* Na2SbF5 in P212121: r2SCAN effective mass of electrons 1.80 m_e
* MnV(P2O7)2 in P1: r2SCAN+U effective mass of electrons 3.70 m_e
* C<sub>13</sub>H<sub>15</sub>NOS<sub>2</sub> in No. 4: r2SCAN+rVV10 effective mass of electrons 34.00 m_e
* Gd<sub>2</sub>HfS<sub>5</sub> in No. 62: r2SCAN effective mass of electrons 0.88 m_e
* BaHfH<sub>6</sub> in No. 13: r2SCAN effective mass of electrons 1.00 m_e
* BiNiPaO<sub>6</sub> in No. 149: r2SCAN+U effective mass of electrons 2.10 m_e
* RbTl<sub>2</sub>NbBr<sub>8</sub> in No. 10: r2SCAN+rVV10 effective mass of electrons 2.10 m_e
* C<sub>18</sub>H<sub>10</sub>F<sub>8</sub> in No. 2: r2SCAN+rVV10 effective mass of electrons 26.00 m_e
* Ba2Mn2OSe2F2 in I4/mmm: r2SCAN effective mass of electrons 1.00 m_e
* NaScV<sub>2</sub>O<sub>7</sub> in No. 5: r2SCAN effective mass of electrons 3.10 m_e
* C12H14Cl4N2Pt in P-1: r2SCAN+rVV10 effective mass of electrons 3.80 m_e
* TlY(AsO<sub>4</sub>)<sub>2</sub> in No. 119: r2SCAN effective mass of electrons 0.37 m_e
* UOS (uranium oxysulfide) in No. 198: r2SCAN effective mass of electrons 9.50 m_e
* BaCuF<sub>5</sub> in No. 12: r2SCAN effective mass of electrons 2.90 m_e
* Ba<sub>2</sub>TeI<sub>2</sub> in No. 164: r2SCAN+rVV10 effective mass of electrons 0.53 m_e
* Yb<sub>2</sub>Si<sub>5</sub>N<sub>8</sub> in No. 9: r2SCAN effective mass of electrons 0.66 m_e
* KPaVO<sub>5</sub> in No. 15: r2SCAN effective mass of electrons 4.30 m_e
* Er(IO3)3·2H2O in P-1: r2SCAN+rVV10 effective mass of electrons 3.00 m_e
* YOF (yttrium oxyfluoride) in No. 62: r2SCAN effective mass of electrons 0.57 m_e
* Lu<sub>3</sub>ScO<sub>6</sub> in No. 148: r2SCAN effective mass of electrons 0.50 m_e
* FLaO4Ru in C2/m: r2SCAN effective mass of electrons 16.00 m_e
* Sc<sub>6</sub>WO<sub>12</sub> in No. 148: r2SCAN effective mass of electrons 7.30 m_e
* C<sub>18</sub>H<sub>36</sub>La<sub>2</sub>O<sub>18</sub>S<sub>6</sub> in No. 2: r2SCAN+rVV10 effective mass of electrons 27.00 m_e
* Pb<sub>3</sub>MgCl<sub>8</sub> in No. 166: r2SCAN+rVV10 effective mass of electrons 0.79 m_e
* NaAu<sub>3</sub>ZrSe<sub>4</sub> in No. 215: r2SCAN+rVV10 effective mass of electrons 0.11 m_e
* Li6AsP in P-6m2: r2SCAN effective mass of electrons 0.31 m_e
* K<sub>2</sub>PdSb<sub>2</sub> in No. 63: r2SCAN+rVV10 effective mass of electrons 0.57 m_e
* Bi2MnTe4 in R-3m: HSE06 effective mass of electrons 0.34 m_e
* AuAsF6 in F-43m: r2SCAN effective mass of electrons 0.58 m_e
* LiNiO2 in C2/m: r2SCAN+U effective mass of electrons 2.50 m_e
* CsLuMgSe<sub>3</sub> in No. 63: r2SCAN+rVV10 effective mass of electrons 0.51 m_e
* KCdCl2F in P21/m: r2SCAN+rVV10 effective mass of electrons 0.49 m_e